First-principles data

With r2SCAN ΔSCF on r2SCAN+rVV10 geometries, we obtain for a surface Ru atom (bonded to 6 Al and 4 Ru, and to C of the adsorbate; 0.1 Å above the adsorbate-free surface's top heavy atom; one of 2 alike) beside reacted Cr(CO)6 (split into C5CrO5 (on Al and Ru) and CO (on Al and Ru)) on bare RuAl(110) (coverage 1.00 per nm²) (remark: its lab check passed, but had no case like this; its calibration, in a metal, may not carry over; other products may be lower) a Ru 3d5/2 binding energy (referenced to the Fermi level, calibrated to one measured line) of 278.71 eV.

Calculations on the reaction 3 Mo(PF3)6(g) + 2 Si2Cl6(g) → Mo3Si(s) + 3 SiCl4(g) + 18 PF3(g) with optB88-vdW//rev-vdW-DF2 (remark: this method missed its lab check, putting depositions too far uphill) yield a ΔE_elec of reaction of 8.33 eV, a reaction free energy at 200 °C with each gas at 1 bar of -5.38 eV, a reaction free energy at 300 °C with each gas at 1 bar of -7.95 eV and a reaction free energy at 400 °C with each gas at 1 bar of -10.47 eV.

With scalar-relativistic Hartree-Fock, we obtain for an isolated neutral Tl–Bi atom pair (lowest-energy state found, zero impact parameter, as a function of c.m. collision energy) (remark: not checked against measurements) a r_min(E = 300 eV) of 1.092 Å, a r_min(E = 1000 eV) of 0.826 Å and a r_min(E = 3000 eV) of 0.615 Å.

Calculations on Heᵢ in fcc copper (lowest-energy state along the hop path) with r2SCAN meta-GGA (remark: the same calculation in PBEsol missed its lab check) yield a trace of the relaxation volume tensor of 10.8 Å^3.

With DFT (PBEsol), we obtain for Sc-substituted wurtzite GaN (33.3% cation-site substitution) ((0001) epitaxial film, +2% biaxial strain, alloy modeled by one Ga₃₂Sc₁₆N₄₈ SQS, polarization reversal of 48 formula units along the lowest path found without constraints) (remark: not checked against measurements) a ferroelectric switching energy barrier of 71.2 meV per formula unit.

With r2SCAN meta-GGA, we obtain for Siᵢ migration in elemental tantalum (Im3̄m, no. 229) a net Bader charge of the Si atom in the transition state of -1.10 e, a transition-state silicon magnetic moment of 0.0 Bohr magnetons, a transition-state relaxation volume of 21.3 Å^3 and a closest Si-Ta contact in the saddle-point configuration of 2.31 Å.

Calculations on an O atom (neighbours Ga at 1.85 Å (which has 4 O), Ga at 1.87 Å (5 O), Ga at 2.20 Å (5 O); 2.36 Å from the defect) at interstitial H (charge 0; as H on metal; nearest metals Zn at 2.0 Å, Ga at 2.1 Å, Ga at 2.6 Å, Ga at 2.9 Å and Ga at 3.2 Å) in amorphous In-Ga-Zn oxide (In:Ga:Zn = 1:4:1) with LAK on r2SCAN geometries (remark: a learned potential made the glass; this form is never the stable one in HSE06) yield a one-third of the trace of the ¹⁷O hyperfine tensor of -21.4 MHz, a smallest-magnitude principal component of the oxygen-17 hyperfine interaction of -10.9 MHz, an intermediate-magnitude ¹⁷O A-tensor principal component of -11.0 MHz and a ¹⁷O hyperfine coupling Azz (largest-magnitude principal value) of -42.3 MHz.

Calculations on the dissociative attachment process e + MoCl₄Br → Br + MoCl₄⁻ in the gas phase with r2SCAN-D4//ωB97X-D3(BJ) (remark: not checked against measurements) yield a thermochemical reaction threshold ΔE(0 K) of -1.00 eV.

Calculations on a C atom (bonded to H and 2 C) of intact adsorbed acetylacetone (enol) on bare AlN(10-10) (coverage 1.08 per nm²) with r2SCAN ΔSCF on r2SCAN+rVV10 geometries (remark: not checked against measurements; at best metastable, as a reacted form is lower) yield a C 1s CLS vs. gaseous acetylacetone (C site bonded to H and 2 C) of -1.26 eV, an initial-state part of the C 1s shift (relative to C bonded to H and 2 C in gaseous Hacac) of 0.13 eV and a final-state (screening) part of the C 1s shift (relative to C bonded to H and 2 C in gaseous Hacac) of -1.39 eV.

Calculations on an O atom (bonded to 1 In and 2 Ga; 3.42 Å from the defect) at an O vacancy (charge +2; the missing O was bonded to 1 In, 1 Ga and 2 Zn; nearest metals Zn at 2.4 Å, In at 2.4 Å, Zn at 2.6 Å, Ga at 2.8 Å and Ga at 3.6 Å) in amorphous oxide with a metal composition of In:Ga:Zn = 1:1:2 with r2SCAN meta-GGA (remark: not checked against measurements; a learned potential made the glass; includes a lasting rearrangement of the glass; without the cell's charged background, about 0.2 eV higher per unit of positive charge; with the core hole its sign may differ) yield an initial-state ΔBE(O 1s) vs. the O mean in the defect-free film of 0.14 eV and an initial-state O 1s core-level binding energy shift relative to the same atom in the defect-free structure of 0.55 eV.

Calculations on Nᵢ in alpha-aluminum(III) oxide (charge +3, atom: Al with 6 O at 1.82 to 2.17 Å and 1 N at 2.19 Å, 2.2 Å from the defect) with r2SCAN ΔSCF (remark: such values missed their lab check, which had only other elements; metastable, as the same atoms form a lower defect) yield an Al 2p core-level shift relative to the perfect crystal of 1.55 eV, an initial-state Al 2p binding-energy shift with respect to the pristine crystal of 1.57 eV and a final-state term of the Al 2p CLS (referenced to the defect-free bulk) of -0.02 eV.

Calculations on an O atom (bonded to 2 In and 2 Zn; 3.93 Å from the defect) at interstitial H (charge +1; as a hydroxyl; nearest metals Zn at 2.4 Å, In at 2.5 Å, Zn at 2.8 Å, Zn at 2.9 Å and Ga at 3.2 Å) in amorphous InGaZnO4 of low density (4.75 g/cm³) with HSE06 on r2SCAN geometries (remark: such values missed their lab check; a learned potential made the glass; includes a lasting rearrangement of the glass) yield a ¹⁷O NMR quadrupolar coupling parameter C_Q of -2.33 MHz.

With transition-state theory on HSE06-D3(BJ)//r2SCAN+rVV10, we obtain for the reaction GeH3CH3(g) → GeH2CH3* + H* (dissociative adsorption) at the two atoms of one dimer (bare Si and bare Si) on Si(001)-(2×1):H surface, apart from the reacting sites (lateral cell area of 2.36 nm²) (remark: r2SCAN+rVV10 missed its lab check on barriers) a log10 k (s⁻¹) for barrier crossing from the adsorbed state, 800 °C of 10.7 and a log10 k (s⁻¹) for barrier crossing from the adsorbed state, 1000 °C of 10.9.

Calculations on the ionizing collision of an electron with a free TiCl₂Br molecule producing TiCl₂ + Br⁺ + 2e with CCSD(T)//ωB97X-D3(BJ) (remark: not checked against measurements) yield a thermochemical reaction threshold ΔE(0 K) of 15.55 eV.

With optB88-vdW//rev-vdW-DF2, we obtain for Ru(C₆H₆)(ads) → Ru(ads) + C₆H₆(ads) on Ru(101̄1) (remark: this method puts whole depositions too far uphill) a reaction energy at infinite separation of the adsorbed species of -0.40 eV.

With r2SCAN+rVV10//rev-vdW-DF2, we obtain for the surface step CH₃C(O)NCH* + O* → CH₃C(O)NC* + OH* on the (0001) face of cobalt (remark: not checked against measurements) a reaction energy at infinite separation of the adsorbed species of -0.01 eV.